First-principles data

When a dilute Te impurity in monoclinic C4 Hf5 Ta1 in C2/m, no. 12 is calculated with DFT-r2SCAN, the enthalpy of solution of Te substituting for C is 3.04 eV, the enthalpy of solution of Te substituting for C at the solubility limit is 4.61 eV and the ΔV per Te-for-C substitution is 24.4 Å^3.